formula  symmetry  case  functional  remark  result
LiLuF4  I41/a  (112) surface  r2SCAN  -  adsorption energy of CO by the try's functional -0.33 eV
tetragonal LaCdSb2 (lanthanum cadmium antimonide)  P4/nmm  (111) surface  r2SCAN+rVV10  -  surface energy 0.5 J/m2
monoclinic Hf3Sn2O8 (hafnium tin oxide)  Pc  -  r2SCAN  -  density 8.20 g/cm³; energy above competing phases 36 meV/atom; cohesive energy 6.75 eV/atom
orthorhombic Sr6Bi3O (strontium bismuth oxide)  Cmc2_1  -  r2SCAN+rVV10  -  volume 39 Å³/atom
GdSiS3  P21/c  -  r2SCAN  the magnetic order is undecided  largest atomic moment 6.98 μB; magnetisation 0.00 T; lead of parallel spins over the best other order 0.0 meV per magnetic atom
orthorhombic MnAs2 (manganese arsenide)  Pnnm  -  r2SCAN  -  density 6.11 g/cm³; energy above competing phases 21 meV/atom; cohesive energy 3.26 eV/atom; states at Fermi level 0.31 per eV per atom
cubic Ca3SnTe4 (calcium tin telluride)  Pm-3m  (210) surface  r2SCAN+rVV10  -  surface energy 0.6 J/m2
tetragonal IrPd2Al2Bi intermetallic  P4/nmm  (001) surface, sites: 2  RPA, on RPBE's structures  -  adsorption energy of CO in the RPA -0.06 eV